Calculated properties

| Formula | System | Method | Remark | Quadrupole coupling C_Q of ¹¹⁵In [MHz] |
|---|---|---|---|---|
| amorphous InGaZnO4 (cooled at 270 K/ps) | In atom (bonded to 5 O at 2.09 to 2.19 Å), defect-free, quenched sample 7 | r2SCAN with semicore states | such values missed their lab check, which had only other elements; a learned potential made the glass | 247 |